First-principles data

According to r²SCAN+U, Ge₃MnNi₄O₁₂ (space group R3̄, #148) has a volume of 10 Å³ per atom.